compound  symmetry  case  functional  remark  result  lab value
ordered KBa1.5Sr0.5Ca  R3m  -  PET-OMAD-S (machine-learned potential)  -  elastic stiffness constant C44 2.15 GPa; maximum phonon frequency at Γ (simulation cell) 110.0 cm^-1; ΔH_mix relative to K2Ba3Sr3 (R3m) and K2Ba3Ca3 (R3m) -7.623 meV atom⁻¹  -
(11-20) CuPt-type AgPt surface  -  t_film = 5.6 Å  EAM (force field)  -  surface energy γ 1.84 J/m²  -
(10-11) Al4Ni surface  R-3m  t_film = 9.8 Å  EAM (force field)  -  surface energy γ 1.09 J/m²  -
GaAlP2  P-4m2  Ge substituting for Ga, 1 in 8  PBE  -  unit-cell edge length a 3.894 Å; cell parameter along the c axis 5.523 Å; average of the 4 shortest interatomic distances from the doping site 2.428 Å; per-atom volume change ΔV/V_0 0.334 %  -
MgNaBO3  C2/c  neutral antisite Mg on the Na sublattice, 36 atoms per supercell, pure elements as reference  PBE  doubtful: it includes the strain energy of another functional's geometry  energy of formation 2.34 eV  -
tetragonal WSi2  I4/mmm  (001) surface, 15.7 Å film  PBEsol  doubtful: it includes the strain energy of another functional's geometry  surface energy γ 2.80 J/m²  -
perovskite potassium magnesium fluoride  -  -  PBE+D3(BJ)  -  computed widest DOS gap near the Fermi level E_F 7.394 eV; computed ε(lowest unoccupied) − ε(highest occupied) 7.394 eV  -
Re3Co  P63/mmc  (10-10) surface, 4.6 Å film  LDA  -  mean distance to the closest neighbouring atom 2.521 Å; z_max − z_min of the slab's atomic positions 2.740 Å; closest atom–atom distance 2.512 Å  -
Hg3SSeTe  P3m1  (11-20) surface, 4.5 Å film  PBE  -  ionization energy 5.36 eV  -
WSiC2  P63mc  -  PBE  -  atomic volume 11.8 Å3/atom  -
ordered Ba0.25Sr0.75SnO3  Pmm2  -  SevenNet-l3i5 (machine-learned potential)  -  E_f -2.20 eV per atom  -
ordered Mg0.5Zn0.5Cl2  C2/m  2D slab, 1-layer slab  PBE+D3(BJ)  -  mean distance to the closest neighbouring atom 2.481 Å; out-of-plane distance between the outermost atoms 2.781 Å; unit-cell edge length a 3.585 Å; b lattice parameter 12.40 Å  -
WTaSi4  F222  -  SCAN  -  density of states N(E) averaged over approximately E_F ± 0.4 eV 0.363 states/eV per atom  -
3C-SiC  F-43m  (110) surface, 7.7 Å film, hydrogen-capped  HSE06@PBE  -  electron affinity χ 2.67 eV  -
Sc7La  P-6m2  -  LDA  -  computed energy band gap 0.00 eV  -
SnAl3  I4/mmm  neutral Al vacancy defect (site 2 of 2), 32-atom host supercell, Al-rich regime  PET-MAD-S 1.6 (machine-learned potential)  -  energy of formation -0.05 eV  -
(010) orthorhombic nickel germanide surface  Pnma  t_film = 5.2 Å  PBEsol  -  density of states N(E) averaged over approximately E_F ± 0.2 eV 0.494 states/eV per atom  -
ordered Hf0.5Zr0.5SeTe  P2/m  neutral Hf vacancy defect, 24 atoms per supercell, pure elements as reference  optB88-vdW  doubtful: it includes the strain energy of another functional's geometry  energy of formation 4.91 eV  -
ZrO2 (zirconia)  P42/nmc  -  PBE  doubtful: it includes the strain energy of another functional's geometry  E_f -3.39 eV per atom  ZrO2 (phase not stated): formation enthalpy = -1090 kJ/mol, or -3.78 eV/atom (298 K)
(0001) β-molybdenum disilicide surface  P6222  t_film = 8.8 Å  HSE06  -  work function φ 4.29 eV  MoSi2 (I4/mmm): work function = 4.5 eV (approximate mid-value of reported values)
VTiGe4  F222  Mn dopant on a vanadium site, site fraction 1/6  PBEsol  -  ΔE_sub 1.07 eV  -
IrSeTe  R3  neutral Te vacancy defect (site 1 of 2), 24 atoms per supercell, pure elements as reference  vdW-DF-C09  doubtful: it includes the strain energy of another functional's geometry  energy of formation 2.53 eV  -
(11-20) Ca4Sb2Se surface  P-6m2  t_film = 12.4 Å  PBE  doubtful: it includes the strain energy of another functional's geometry  surface energy γ 0.52 J/m²  -
(110) SnZrS4 surface  Imma  t_film = 10.2 Å  PBEsol  -  electron affinity χ 5.02 eV  -